Relaxed structures from a DFT study of O on Si's site at the Frank partial of interstitial type in Si (Fd-3m)

They can include metastable forms and reference structures, such as a clean host or a free molecule. Learned potentials proposed many of the starting structures, and made any amorphous part.

The defect in the dipole's cell (OSi623), relaxed in r2SCAN:
624
Lattice="20.0514 -20.3168 -0.0005 20.2121 20.3168 -0.0013 0 0 15.3992" pbc="T T T"
Si 25.357 -12.398 0.02
Si 18.644 -9.764 0.017
Si 14.146 -9.122 -0.001
Si 20.89 -9.023 0.039
Si 14.146 -6.743 0.04
Si 25.538 6.854 0.038
Si 18.798 9.023 0.039
Si 25.566 9.229 -0.001
Si 21.045 9.776 0.017
Si 14.337 12.398 0.022
Si 25.371 -10.056 0.06
Si 27.657 -9.53 0.105
Si 27.653 -7.15 0.123
Si 20.908 -6.676 0.08
Si 29.922 -6.583 0.135
Si 23.184 -6.005 0.103
Si 16.378 -5.885 0.067
Si 23.213 -3.639 0.143
Si 16.384 -3.51 0.119
Si 11.799 -2.806 0.119
Si 18.66 -2.736 0.13
Si 20.994 2.75 0.127
O 27.072 3.339 0.086
Si 23.25 3.535 0.115
Si 16.448 3.605 0.141
Si 23.318 5.922 0.065
Si 16.495 5.981 0.101
Si 9.778 6.559 0.133
Si 18.773 6.672 0.079
Si 12.043 7.138 0.121
Si 12.041 9.518 0.105
Si 14.324 10.055 0.06
Si 29.941 -4.196 0.183
Si 25.495 -2.96 0.173
Si 18.703 -0.365 0.195
Si 20.974 0.377 0.196
Si 14.163 2.895 0.168
Si 9.757 4.163 0.177
Si 25.444 -0.561 0.303
Si 14.173 0.475 0.281
Si 11.913 -0.292 0.426
Si 27.733 -0.159 0.528
Si 8.296 -1.333 1.471
Si 31.337 1.357 1.462
Si 6.009 -1.132 1.596
Si 33.633 1.156 1.599
Si 19.739 -19.146 1.749
Si 35.831 -1.939 1.736
Si 33.719 -1.108 1.654
Si 5.95 1.129 1.653
Si 3.839 1.956 1.737
Si 37.804 1.98 1.73
Si 26.658 3.647 1.699
Si 22.083 18.352 1.731
Si 19.935 19.16 1.748
Si 17.558 -15.995 1.834
Si 6.383 -4.758 1.84
Si 8.502 -3.628 1.839
Si 31.168 3.662 1.81
Si 33.303 4.791 1.822
Si 22.128 16.011 1.835
Si 24.115 -16.062 1.868
Si 19.753 -15.205 1.853
Si 26.442 -13.254 1.945
Si 13.09 -13.195 1.863
Si 19.752 -12.875 1.896
Si 15.273 -12.226 1.887
Si 21.986 -12.15 1.919
Si 15.277 -9.867 1.924
Si 10.816 -9.552 1.886
Si 17.504 -9.017 1.947
Si 10.856 -7.178 1.886
Si 33.33 -4.735 1.9
Si 35.622 -4.241 1.87
Si 6.36 4.738 1.898
Si 26.733 6.075 1.915
Si 28.859 7.247 1.863
Si 22.193 9.038 1.946
Si 28.891 9.619 1.883
Si 24.417 9.908 1.929
Si 17.705 12.156 1.92
Si 24.427 12.262 1.89
Si 19.939 12.887 1.897
Si 26.612 13.235 1.865
Si 13.253 13.255 1.948
Si 19.934 15.218 1.853
Si 28.741 -10.446 2.034
Si 22.006 -9.817 1.962
Si 24.281 -9.196 1.988
Si 31.005 -7.509 2.048
Si 24.299 -6.837 2.026
Si 17.517 -6.655 1.989
Si 12.979 -6.02 1.97
Si 19.778 -5.886 2.009
Si 12.966 -3.587 2.036
Si 24.435 2.745 2.01
Si 19.913 5.896 2.009
Si 13.11 6.205 2.05
Si 22.174 6.676 1.987
Si 15.389 6.827 2.024
Si 8.695 7.492 2.043
Si 15.411 9.19 1.988
Si 17.686 9.821 1.962
Si 10.958 10.432 2.035
Si 26.58 -6.228 2.055
Si 26.612 -3.828 2.094
Si 19.807 -3.522 2.052
Si 22.093 -2.797 2.071
Si 15.227 -2.733 2.051
Si 22.109 -0.418 2.129
Si 17.566 0.423 2.128
Si 17.585 2.799 2.073
Si 10.792 3.157 2.137
Si 19.867 3.532 2.055
Si 13.071 3.8 2.085
Si 28.909 -3.261 2.176
Si 15.301 -0.339 2.179
Si 24.37 0.343 2.183
Si 10.876 0.72 2.426
Si 28.83 -0.877 2.516
Si 8.824 -0.066 3.334
Si 30.855 0.067 3.332
Si 5.031 -1.921 3.543
Si 34.633 1.944 3.538
Si 32.533 -1.59 3.58
Si 2.875 -1.156 3.646
Si 36.79 1.174 3.642
Si 7.151 1.598 3.573
Si 20.752 -18.343 3.678
Si 36.833 -1.139 3.661
Si 2.839 1.156 3.662
Si 27.876 2.812 3.749
Si 29.941 4.176 3.744
Si 34.5 4.237 3.745
Si 18.92 18.358 3.677
Si 20.828 -16.001 3.773
Si 23.045 -15.265 3.796
Si 16.46 -15.226 3.762
Si 23.077 -12.953 3.841
Si 16.433 -12.904 3.807
Si 18.645 -12.099 3.826
Si 11.956 -10.223 3.81
Si 9.707 -6.53 3.802
Si 5.179 -4.21 3.756
Si 9.726 -4.142 3.788
Si 32.246 -3.88 3.823
Si 7.445 3.882 3.819
Si 29.986 6.569 3.782
Si 32.122 7.729 3.786
Si 25.588 9.176 3.839
Si 27.742 10.261 3.811
Si 21.05 12.115 3.826
Si 27.784 12.625 3.793
Si 23.261 12.928 3.811
Si 16.615 12.961 3.842
Si 23.223 15.248 3.767
Si 16.641 15.275 3.797
Si 18.857 16.015 3.774
Si 25.357 -12.399 3.871
Si 25.371 -10.057 3.911
Si 18.649 -9.759 3.868
Si 14.117 -9.159 3.851
Si 20.897 -9.013 3.89
Si 14.133 -6.768 3.891
Si 20.92 -6.662 3.931
Si 16.367 -5.898 3.918
Si 23.338 5.911 3.905
Si 18.775 6.671 3.932
Si 25.58 6.774 3.867
Si 18.799 9.022 3.891
Si 21.047 9.774 3.869
Si 14.324 10.055 3.911
Si 14.337 12.398 3.874
Si 27.656 -9.532 3.957
Si 27.654 -7.153 3.977
Si 29.927 -6.6 4.001
Si 23.199 -5.977 3.953
Si 23.239 -3.601 3.993
Si 16.38 -3.518 3.969
Si 25.525 -2.895 4.021
Si 11.798 -2.807 3.971
Si 18.657 -2.739 3.981
Si 18.705 -0.367 4.046
Si 20.979 0.375 4.047
Si 21.038 2.748 3.972
Si 14.164 2.894 4.021
Si 23.32 3.53 3.955
Si 16.449 3.605 3.996
Si 9.758 4.163 4.027
Si 16.496 5.981 3.953
Si 9.779 6.559 3.983
Si 12.044 7.138 3.972
Si 12.041 9.518 3.958
Si 29.947 -4.22 4.063
Si 25.514 -0.471 4.128
Si 14.173 0.474 4.132
Si 11.913 -0.293 4.277
Si 27.779 0.287 4.264
Si 8.296 -1.334 5.322
Si 31.373 1.345 5.321
Si 6.009 -1.132 5.446
Si 33.663 1.151 5.446
Si 33.731 -1.112 5.508
Si 5.95 1.129 5.503
Si 19.736 -19.144 5.597
Si 35.84 -1.943 5.59
Si 3.839 1.957 5.587
Si 37.8 1.982 5.578
Si 22.08 18.354 5.581
Si 19.932 19.161 5.598
Si 24.118 -16.062 5.717
Si 17.553 -15.994 5.682
Si 19.75 -15.204 5.701
Si 13.073 -13.206 5.709
Si 19.755 -12.873 5.746
Si 15.259 -12.231 5.732
Si 10.808 -9.569 5.735
Si 10.855 -7.19 5.734
Si 6.383 -4.761 5.689
Si 35.624 -4.244 5.721
Si 8.501 -3.629 5.689
Si 31.155 3.646 5.658
Si 6.362 4.738 5.747
Si 33.282 4.782 5.672
Si 28.841 7.213 5.723
Si 28.887 9.594 5.732
Si 24.434 12.241 5.733
Si 19.939 12.886 5.747
Si 26.613 13.23 5.713
Si 19.934 15.218 5.703
Si 22.127 16.013 5.685
Si 26.443 -13.254 5.795
Si 21.989 -12.146 5.769
Si 15.271 -9.873 5.772
Si 22.011 -9.811 5.811
Si 24.286 -9.186 5.837
Si 17.5 -9.018 5.795
Si 17.517 -6.657 5.838
Si 12.976 -6.028 5.819
Si 33.33 -4.732 5.751
Si 26.738 3.587 5.786
Si 26.728 6.03 5.797
Si 22.19 6.666 5.833
Si 22.201 9.029 5.793
Si 15.412 9.19 5.838
Si 17.687 9.82 5.813
Si 24.432 9.88 5.768
Si 17.706 12.156 5.77
Si 13.253 13.257 5.799
Si 28.742 -10.446 5.885
Si 31.007 -7.514 5.909
Si 24.307 -6.822 5.874
Si 26.588 -6.205 5.901
Si 19.78 -5.883 5.859
Si 26.622 -3.796 5.938
Si 12.966 -3.592 5.885
Si 19.811 -3.519 5.901
Si 22.099 -2.79 5.921
Si 15.226 -2.735 5.901
Si 24.475 2.745 5.884
Si 17.601 2.799 5.919
Si 19.893 3.528 5.9
Si 13.071 3.799 5.936
Si 19.925 5.892 5.856
Si 13.111 6.204 5.9
Si 15.391 6.827 5.875
Si 8.695 7.492 5.894
Si 10.96 10.429 5.891
Si 28.9 -3.157 5.994
Si 22.126 -0.413 5.977
Si 15.303 -0.34 6.029
Si 24.393 0.349 6.028
Si 17.57 0.422 5.978
Si 10.792 3.157 5.987
Si 28.807 -0.71 6.287
Si 10.876 0.72 6.276
Si 8.824 -0.065 7.183
Si 30.856 0.081 7.193
Si 5.029 -1.921 7.392
Si 32.531 -1.583 7.428
Si 7.15 1.598 7.423
Si 34.639 1.941 7.394
Si 20.751 -18.342 7.527
Si 2.874 -1.154 7.495
Si 36.836 -1.139 7.514
Si 2.838 1.157 7.511
Si 36.796 1.174 7.494
Si 18.922 18.358 7.529
Si 20.832 -16 7.618
Si 23.049 -15.263 7.643
Si 16.451 -15.228 7.609
Si 9.706 -6.536 7.649
Si 5.178 -4.209 7.603
Si 9.726 -4.145 7.636
Si 29.953 4.165 7.622
Si 34.488 4.232 7.592
Si 29.983 6.559 7.643
Si 32.118 7.723 7.638
Si 27.784 12.617 7.641
Si 23.225 15.242 7.612
Si 16.643 15.274 7.648
Si 18.857 16.015 7.623
Si 16.427 -12.906 7.653
Si 23.081 -12.95 7.689
Si 25.36 -12.394 7.72
Si 18.641 -12.1 7.672
Si 11.953 -10.228 7.662
Si 18.648 -9.759 7.716
Si 14.115 -9.162 7.699
Si 20.897 -9.011 7.738
Si 14.133 -6.77 7.74
Si 32.245 -3.87 7.671
Si 7.444 3.882 7.669
Si 25.579 6.766 7.736
Si 18.803 9.02 7.739
Si 25.589 9.167 7.697
Si 21.052 9.769 7.715
Si 27.743 10.251 7.66
Si 21.053 12.111 7.674
Si 14.338 12.399 7.723
Si 23.265 12.919 7.653
Si 16.616 12.96 7.692
Si 25.375 -10.051 7.759
Si 27.659 -9.522 7.805
Si 27.655 -7.14 7.823
Si 20.922 -6.66 7.78
Si 29.919 -6.558 7.838
Si 23.201 -5.972 7.802
Si 16.368 -5.898 7.766
Si 23.244 -3.596 7.843
Si 16.382 -3.518 7.818
Si 11.798 -2.809 7.819
Si 18.66 -2.738 7.83
Si 21.05 2.749 7.829
Si 27.883 2.825 7.818
Si 23.335 3.528 7.818
Si 16.457 3.604 7.841
Si 23.339 5.908 7.765
Si 16.501 5.98 7.801
Si 9.778 6.558 7.833
Si 18.782 6.668 7.779
Si 12.044 7.135 7.822
Si 12.043 9.512 7.807
Si 14.324 10.055 7.761
Si 29.933 -4.156 7.888
Si 25.529 -2.886 7.873
Si 18.712 -0.366 7.894
Si 20.989 0.376 7.896
Si 14.169 2.894 7.869
Si 9.756 4.163 7.877
Si 25.518 -0.462 7.987
Si 14.174 0.474 7.981
Si 11.913 -0.293 8.126
Si 27.777 0.306 8.143
Si 8.296 -1.334 9.169
Si 31.377 1.356 9.181
Si 6.008 -1.132 9.294
Si 33.665 1.152 9.302
Si 19.738 -19.145 9.448
Si 35.835 -1.942 9.439
Si 33.724 -1.11 9.362
Si 5.949 1.129 9.352
Si 3.838 1.957 9.437
Si 37.802 1.981 9.43
Si 22.082 18.352 9.429
Si 19.934 19.16 9.449
Si 17.564 -15.994 9.52
Si 19.758 -15.202 9.545
Si 6.382 -4.76 9.535
Si 8.501 -3.628 9.536
Si 31.164 3.654 9.533
Si 33.291 4.786 9.531
Si 22.128 16.011 9.53
Si 24.116 -16.061 9.567
Si 26.443 -13.254 9.644
Si 13.077 -13.203 9.559
Si 19.757 -12.872 9.591
Si 15.262 -12.228 9.581
Si 21.991 -12.145 9.616
Si 15.273 -9.871 9.62
Si 10.809 -9.567 9.586
Si 17.502 -9.017 9.643
Si 10.855 -7.188 9.583
Si 33.329 -4.731 9.598
Si 35.623 -4.244 9.568
Si 6.361 4.739 9.597
Si 28.842 7.216 9.585
Si 22.2 9.03 9.644
Si 28.888 9.597 9.585
Si 24.429 9.885 9.618
Si 17.706 12.155 9.619
Si 24.433 12.245 9.581
Si 19.94 12.886 9.594
Si 26.611 13.232 9.558
Si 13.252 13.259 9.646
Si 19.934 15.217 9.551
Si 28.741 -10.445 9.732
Si 22.012 -9.81 9.659
Si 24.287 -9.184 9.686
Si 31.004 -7.506 9.739
Si 24.308 -6.82 9.723
Si 17.519 -6.655 9.687
Si 12.977 -6.027 9.668
Si 19.781 -5.882 9.707
Si 12.966 -3.591 9.733
Si 15.227 -2.734 9.749
Si 19.924 5.893 9.708
Si 26.727 6.039 9.683
Si 13.111 6.203 9.749
Si 22.189 6.667 9.688
Si 15.391 6.827 9.721
Si 8.695 7.493 9.742
Si 15.413 9.19 9.686
Si 17.687 9.82 9.659
Si 10.958 10.435 9.73
Si 26.589 -6.203 9.751
Si 26.623 -3.793 9.789
Si 19.813 -3.518 9.751
Si 22.101 -2.789 9.772
Si 22.127 -0.412 9.831
Si 17.572 0.422 9.826
Si 24.479 2.748 9.765
Si 17.603 2.798 9.769
Si 10.791 3.156 9.835
Si 19.895 3.528 9.751
Si 26.741 3.601 9.821
Si 13.071 3.798 9.783
Si 28.9 -3.145 9.851
Si 15.305 -0.339 9.878
Si 24.393 0.351 9.889
Si 10.875 0.72 10.124
Si 28.799 -0.696 10.165
Si 8.823 -0.066 11.032
Si 30.855 0.093 11.052
Si 5.031 -1.921 11.241
Si 32.521 -1.582 11.281
Si 2.876 -1.156 11.345
Si 36.795 1.172 11.346
Si 7.15 1.598 11.272
Si 34.64 1.944 11.251
Si 20.751 -18.343 11.378
Si 36.832 -1.141 11.364
Si 2.838 1.156 11.361
Si 34.531 4.24 11.426
Si 18.92 18.357 11.379
Si 20.828 -16.001 11.469
Si 23.045 -15.264 11.494
Si 16.483 -15.222 11.451
Si 23.077 -12.952 11.539
Si 16.44 -12.9 11.496
Si 18.651 -12.096 11.519
Si 11.957 -10.219 11.512
Si 14.119 -9.157 11.548
Si 9.706 -6.527 11.496
Si 5.179 -4.21 11.452
Si 9.725 -4.14 11.483
Si 32.246 -3.873 11.52
Si 7.444 3.882 11.518
Si 29.955 4.183 11.494
Si 29.989 6.575 11.505
Si 32.126 7.734 11.488
Si 27.739 10.269 11.505
Si 21.05 12.115 11.522
Si 27.782 12.63 11.487
Si 23.261 12.927 11.499
Si 16.615 12.96 11.541
Si 23.224 15.247 11.46
Si 16.642 15.275 11.496
Si 18.857 16.014 11.472
Si 25.357 -12.397 11.569
Si 25.372 -10.055 11.608
Si 18.653 -9.756 11.563
Si 20.9 -9.01 11.587
Si 14.134 -6.766 11.589
Si 20.922 -6.66 11.628
Si 16.369 -5.896 11.615
Si 23.337 5.914 11.623
Si 16.496 5.981 11.649
Si 18.775 6.671 11.626
Si 25.572 6.792 11.6
Si 18.799 9.022 11.587
Si 25.584 9.187 11.552
Si 21.047 9.774 11.563
Si 14.324 10.056 11.609
Si 14.337 12.399 11.571
Si 27.657 -9.528 11.653
Si 27.653 -7.148 11.669
Si 29.921 -6.581 11.676
Si 23.201 -5.975 11.651
Si 29.94 -4.194 11.718
Si 23.242 -3.599 11.694
Si 16.381 -3.516 11.667
Si 25.528 -2.893 11.726
Si 11.798 -2.806 11.667
Si 18.659 -2.738 11.679
Si 18.71 -0.366 11.745
Si 20.987 0.375 11.749
Si 21.042 2.749 11.686
Si 14.163 2.894 11.716
Si 23.325 3.532 11.68
Si 16.448 3.605 11.686
Si 9.757 4.163 11.726
Si 9.778 6.559 11.682
Si 12.043 7.139 11.669
Si 12.041 9.519 11.653
Si 25.513 -0.469 11.847
Si 14.173 0.474 11.829
Si 27.887 2.844 11.882
Si 11.912 -0.292 11.974
Si 27.765 0.297 12.04
Si 8.296 -1.333 13.02
Si 31.369 1.364 13.047
Si 6.009 -1.132 13.144
Si 33.718 -1.111 13.213
Si 5.949 1.129 13.202
Si 33.658 1.152 13.155
Si 19.737 -19.146 13.299
Si 35.83 -1.942 13.291
Si 3.839 1.956 13.286
Si 37.801 1.98 13.282
Si 31.25 3.682 13.339
Si 22.082 18.352 13.279
Si 19.935 19.16 13.298
Si 24.115 -16.062 13.416
Si 17.559 -15.995 13.379
Si 19.754 -15.205 13.399
Si 13.104 -13.182 13.4
Si 19.753 -12.874 13.443
Si 15.282 -12.218 13.426
Si 10.815 -9.547 13.434
Si 10.855 -7.174 13.431
Si 6.383 -4.758 13.387
Si 33.329 -4.733 13.448
Si 35.622 -4.244 13.419
Si 8.502 -3.628 13.387
Si 6.36 4.738 13.446
Si 33.356 4.808 13.363
Si 28.851 7.263 13.435
Si 28.887 9.631 13.429
Si 24.427 12.262 13.429
Si 19.939 12.886 13.445
Si 26.612 13.235 13.41
Si 19.934 15.218 13.402
Si 22.128 16.01 13.382
Si 26.442 -13.254 13.493
Si 21.987 -12.149 13.467
Si 15.282 -9.861 13.468
Si 22.008 -9.814 13.509
Si 24.284 -9.192 13.535
Si 17.508 -9.013 13.492
Si 17.52 -6.652 13.536
Si 12.98 -6.019 13.517
Si 22.174 6.676 13.535
Si 22.193 9.039 13.493
Si 15.411 9.19 13.536
Si 17.686 9.821 13.51
Si 24.416 9.909 13.464
Si 17.705 12.156 13.469
Si 13.252 13.257 13.496
Si 28.741 -10.446 13.582
Si 31.003 -7.506 13.591
Si 24.303 -6.831 13.572
Si 26.585 -6.219 13.598
Si 19.781 -5.883 13.557
Si 26.624 -3.815 13.634
Si 12.966 -3.586 13.582
Si 19.809 -3.519 13.6
Si 22.096 -2.795 13.622
Si 15.227 -2.732 13.599
Si 17.585 2.799 13.614
Si 24.452 2.753 13.637
Si 19.867 3.532 13.593
Si 13.07 3.8 13.632
Si 19.913 5.896 13.555
Si 26.726 6.1 13.553
Si 13.11 6.205 13.598
Si 15.389 6.827 13.571
Si 8.695 7.492 13.592
Si 10.958 10.434 13.582
Si 28.918 -3.212 13.674
Si 22.121 -0.415 13.685
Si 15.302 -0.339 13.727
Si 24.388 0.343 13.746
Si 17.567 0.423 13.675
Si 10.791 3.157 13.685
Si 26.674 3.695 13.877
Si 28.805 -0.802 13.992
Si 10.876 0.72 13.974
Si 8.824 -0.065 14.883
Si 30.818 0.078 14.894
Si 5.031 -1.921 15.092
Si 32.509 -1.582 15.13
Si 7.15 1.598 15.122
Si 34.636 1.939 15.102
Si 20.752 -18.343 15.227
Si 2.876 -1.156 15.195
Si 36.836 -1.141 15.212
Si 2.839 1.156 15.211
Si 36.793 1.172 15.197
Si 18.922 18.356 15.227
Si 20.828 -16.001 15.321
Si 23.045 -15.265 15.345
Si 16.468 -15.228 15.312
Si 9.708 -6.527 15.349
Si 5.18 -4.21 15.304
Si 9.726 -4.14 15.336
Si 34.514 4.232 15.296
Si 30.223 4.455 15.267
Si 30.096 6.746 15.332
Si 32.207 7.833 15.333
Si 27.783 12.633 15.341
Si 23.224 15.248 15.314
Si 16.641 15.275 15.347
Si 18.857 16.014 15.323
Si 23.077 -12.952 15.389
Si 16.43 -12.906 15.353
Si 18.642 -12.103 15.373
Si 11.994 -10.151 15.359
Si 32.247 -3.875 15.372
Si 7.444 3.882 15.368
Si 27.739 10.273 15.36
Si 21.05 12.116 15.374
Si 23.262 12.927 15.355
Si 16.615 12.961 15.392
